formula, space group, case, theory, remark, result
4H-carborundum, "P6₃mc, no. 186", "V_C, quasi-cubic C site, spin moment 0 μB in charge state +2 and 1 μB in charge state +1", r2SCAN meta-GGA, -, configuration coordinate displacement ΔQ for the +2/+1 transition 1.55 amu^½ Å; maximum atomic displacement between charge states +2 and +1 0.16 Å
baddeleyite-type hafnium(IV) oxide, -, "S_O, O site, CN = 3 (Hf), d_avg = 2.08 Å, M = 0 μB (q = +2), 1 μB (q = +1)", r2SCAN meta-GGA, it has rearranged away from the named sites; one charge is never the lowest (negative U), configuration coordinate displacement ΔQ for the +2/+1 transition 4.50 amu^½ Å; maximum atomic displacement between charge states +2 and +1 0.42 Å
elemental silicon (Si), -, "V_Si, M_tot = 0 μ_B at q = +2, M_tot = 1 μ_B at q = +1", HSE06 hybrid DFT, "may be wrong, to judge by measurements", configuration coordinate displacement ΔQ for the +2/+1 transition 1.92 amu^½ Å; maximum atomic displacement between charge states +2 and +1 0.16 Å
quartz (silicon(IV) oxide), "P3₂21, no. 154", "Hᵢ-Fᵢ, overall spin moment 1 μB when the defect charge is +1, 0 μB when it is 0, metastable arrangement when it is 0", HSE06 hybrid DFT, -, configuration coordinate displacement ΔQ for the +1/0 transition 2.34 amu^½ Å; maximum atomic displacement between charge states +1 and 0 0.22 Å
gallium mononitride (GaN), -, "V_Ga, M_tot = 3 μ_B at q = 0, M_tot = 2 μ_B at q = -1", r2SCAN meta-GGA, the spin is unsure, configuration coordinate displacement ΔQ for the 0/-1 transition 1.42 amu^½ Å; maximum atomic displacement between charge states 0 and -1 0.08 Å
β-trisilicon tetranitride, "P6₃/m, no. 176", "P_N, N site, CN = 3 (Si), d_avg = 1.74 Å, M = 0 μB (q = 0), 1 μB (q = -1)", DD-r²SCAN, one charge is never the lowest (negative U), configuration coordinate displacement ΔQ for the 0/-1 transition 2.33 amu^½ Å; maximum atomic displacement between charge states 0 and -1 0.26 Å
InGaZnO4, P2/m, "Tc on Ga's site, with its cations ordered, net spin 1 μB at charge +3 and 2 μB at charge +2", DD-r²SCAN, -, configuration coordinate displacement ΔQ for the +3/+2 transition 2.19 amu^½ Å; maximum atomic displacement between charge states +3 and +2 0.09 Å